DFT results

hydroxylated α-cristobalite SiO2(101) (single silanols, 4.9 OH/nm²), band of the antisymmetric Si-O stretch of O bonded to La and two Si (one mode per cell) at the reacting site after the step La-O-H* + Hf(NMe2)4 → La-O-Hf(NMe2)3* + HNMe2 (earlier: LaCp3 binds at O-H and loses Cp as CpH, then H2O replaces the grafted group's Cp with OH, releasing CpH (twice)), simulation cell of 1.6 nm²; DFT (PBEsol) (remark: not checked against measurements; another conformer than in r2SCAN+rVV10; other bonds also changed, which the equation doesn't show; the product may have lower forms); surface-normal component of the infrared intensity per cell: 250 km/mol
Sc at the Mo(110)/α-Al2O3(0001) coincidence interface with Al-terminated α-Al2O3, one solute atom per 0.77 nm², with Al2O3 strained 2.4% and -3.9% to fit a 11:4 surface-cell match at 7.1° rotation; DFT (r2SCAN) (remark: not checked against measurements; an idealized interface, with no sites tried inside the Al2O3; the cell's two interfaces act on each other across the thin layer); E_seg,FS (solute, bulk Mo substitutional site to Mo fracture surface, negative if bound): -1.57 eV
MoOCl4* dissociation to MoCl4* + O* on CO/Mo(321) with 7.2 CO species/nm², A = 1.11 nm²; optB88-vdW//rev-vdW-DF2 (remark: the same calculation in rev-vdW-DF2 missed its lab check on clean surfaces' barriers; the saddle has no imaginary mode on a rigid slab; the layer rearranges into a higher form than its reference, and a lower one may exist; the clean surface's value is doubtful; further bonds break past the saddle); coverage-induced shift of the transition-state energy from its clean-surface value, both relative to the gas phase: 2.07 eV
Al on Si's site with added H near the interface of nitrided SiO2 on the polar faces of 4H-SiC, 0.5 Å into the 4H-SiC from interface 1, the Si face, (0001), of 4H-SiC against nitrided SiO2; HISS (remark: one site in one model; shallow levels aren't counted; its depth differs with its charge); equilibrium defect charge at E_F − E_V = 0, referenced to the 4H-SiC valence band: 0.00 e; equilibrium defect charge with E_F aligned to the bottom of the conduction band of 4H-SiC: -2 e
an O vacancy with added 2 H near the interface of amorphous HfO2 on amorphous SiO2, 5.5 Å into the amorphous SiO2 from interface 1; HISS (remark: one site in one model; a metastable level in HSE06; the passivant doesn't stay bonded at the defect; its depth differs with its charge; the same calculation in HSE06 missed its lab check); +4/+3 trap level above the valence band edge of amorphous HfO2: 2.80 eV; +2/+1 trap level above the valence band edge of amorphous HfO2: 5.59 eV
amorphous mixed oxide of indium, gallium and zinc in the atomic proportions 1:4:1, Ga atom (bonded to 5 O at 1.84 to 2.11 Å), non-defective cell, melt-quench realization 6; DFT (r2SCAN) (remark: such values missed their lab check; a learned potential made the glass); ⁷¹Ga quadrupole coupling constant (C_Q): 19.7 MHz; η_Q: 0.34
wurtzite AlN (P63mc), nearest-neighbor S_N–Zr_Al pair, charge -1, spin 1/2, about C1 symmetry, nucleus: Al with 4 N at 1.83 to 1.91 Å, 3.12 Å from the atom with the most spin; PBEsol on HSE06 geometries (remark: the ground state is unsure); ²⁷Al C_Q: -4.94 MHz; Voronoi spin population of the atom: 0.004 electrons
zinc-blende CdTe (F-43m), Bi_Te defect, atoms exchanged with reservoirs of the pure elements; hybrid DFT (HSE06) (remark: not checked against measurements); formation energy ΔE_f with the Fermi level at the center of the bandgap: 2.11 eV; thermodynamically stable charge state at E_F = E_VBM + E_g/2: -1 e; E_form at the VBM (q = +1): 2.16 eV; E_form at the VBM (q = 0): 2.30 eV; E_form at the VBM (q = -1): 2.90 eV
non-crystalline GeS2, reaction S-S + H2O → S-OH + H-S of one molecule with one S-S bond, chosen typical bond 2.02 Å, attacked S 1×S + 1×Ge, leaving S 1×S + 1×Ge at 105° to the bond; r2SCAN+rVV10 (remark: a learned potential made the glass); change in zero-point energy on forming the prereaction complex from the gas-phase molecule and the empty glass: 0.05 eV; zero-point contribution to the energy of reaction (referenced to the isolated molecule and pristine glass): 0.01 eV
amorphous mixed oxide of indium, gallium and zinc in the atomic proportions 5:1:3, In atom (bonded to 5 O; 2.83 Å from the defect) at an O vacancy holding one H (charge -1; as H on metal; the missing O was bonded to 2 In and 2 Zn; nearest metals In at 1.7 Å, In at 2.0 Å, Zn at 2.3 Å, Zn at 2.9 Å and Ga at 3.6 Å); DFT (r2SCAN) (remark: not checked against measurements; a learned potential made the glass; it may ionize in a larger cell; metals trap two of the electrons, and in HSE06 such forms are almost never as stable as charge +1; without the cell's charged background, about 0.2 eV higher per unit of positive charge; with the core hole its sign may differ); In 1s binding energy shift without final-state effects, relative to the In average in the defect-free film: 0.27 eV; initial-state indium 1s core-electron binding energy minus that of the same atom without the defect: 0.10 eV
amorphous InGaZnO4 (cooled at 3 K/ps), In atom (neighbours O at 2.07, 2.11, 2.13, 2.20, 2.39 and 2.40 Å; nearest metal Zn at 2.84 Å; 5.5 Å from the defect) at an O vacancy with one H 2.8 Å away (charge 0; as H on metal; the missing O was bonded to 1 Ga and 3 Zn; the metals nearest to the vacant site are Zn at 1.9 Å, In at 2.2 Å, Zn at 2.6 Å, Zn at 2.7 Å and Zn at 3.1 Å); HSE06 on r2SCAN geometries (remark: a learned potential made the glass; it may ionize in a larger cell; this form is never the stable one in HSE06); s-channel spin population in the atom's projector augmented-wave sphere: 0.003 electrons; p-electron spin moment of the atom within its PAW sphere: 0.001 electrons; d contribution to the atomic spin moment inside the PAW sphere: 0.000 electrons
alpha-As2Te3, Li_As defect, Wyckoff letter i, multiplicity 4, first shell of 3 Te, mean neighbour distance 2.67 Å, atoms exchanged with the pure elements; rev-vdW-DF2 with HSE06 band edges (remark: not checked against measurements); formation energy ΔE_f with the Fermi level at the center of the bandgap: -0.93 eV; thermodynamically stable charge state at E_F = E_VBM + E_g/2: -2 e
ordered Hf0.5Zr0.5O2 (Pc), nearest-neighbor F_O–W_Hf pair, polar orthorhombic phase, Hf and Zr in alternate (001) planes, charge 0, spin 3/2, on the O site with 2 Hf and 1 Zr at a mean 2.11 Å, about C1 symmetry, nucleus: Hf with 7 O at 2.04 to 2.23 Å, 3.33 Å from the atom with the most spin; DD-PBE0 on HSE06 geometries; Voronoi spin population of the atom: 0.008 electrons
clean NiSi(010) (Pnma setting, b the shortest axis), Cl atom (bonded to Ta; Cl-Ta 2.35 Å) of intact adsorbed TaCl5, surface coverage 0.89 nm⁻²; PBEsol ΔSCF on r2SCAN+rVV10 geometries (remark: not checked against measurements; the thin slab distorts; the surface is metastable, as it has a lower form; at best metastable, as a reacted form is lower; a charge-transfer final state, so the main line may lie higher); ΔE_B(Cl 2p3/2) + Φ(adsorbate-free surface), relative to the average over 5 Cl bonded to Ta in gaseous TaCl5: -3.06 eV
cleavage of the Si–N bond in the cluster model Si(OSiH3)3–NHSiH3 of silicon oxynitride by HF with HCl in water, 3 more waters included explicitly, 1 mol dm⁻³ etchant with its components already associated, proceeds associatively; r2SCAN-D4/SMD//B3LYP-D4 (remark: this method missed its lab check); reactant-complex free energy at 25 °C, referenced to the free reactants: 17.7 kJ/mol; Gibbs activation energy ΔG‡ of TS1 measured from the separate reactants (2 H transfers with formation of the Si-F bond, 25 °C): 39.4 kJ/mol; relative Gibbs energy of the intermediate adduct (25 °C, separated reactants taken as zero): -1.9 kJ/mol; ΔG‡(TS2) with respect to the separated reactants for Si–N bond scission at 25 °C: 14.5 kJ/mol; ΔG of the product complex vs. separated reactants (25 °C): -48.7 kJ/mol
clean Ge(100)-p(2×2) with buckled dimers, surface Ge atom (bonded to 3 Ge, and to N of the adsorbate; 0.4 Å below the adsorbate-free surface's top heavy atom) beside the adsorbed product of the step ZrCp(NMe2)3 → Zr(C5H5)(NMe2)2* + NMe2*, surface coverage 0.78 nm⁻²; r2SCAN ΔSCF on r2SCAN+rVV10 geometries (remark: its lab check passed, but had no case like this; a 3p hole stands in for the 3d one; the product may have lower forms); E_B(Ge 3d5/2) (adsorbate-free surface E_vac = 0, calibrated to one experimental line): 33.79 eV; ΔE_B(Ge 3d5/2) relative to the substrate line: -0.01 eV; Ge 3d5/2 XPS shift due to initial-state effects, measured from the substrate's own peak: -0.21 eV; relaxation contribution to the Ge 3d5/2 chemical shift with respect to the substrate peak: 0.20 eV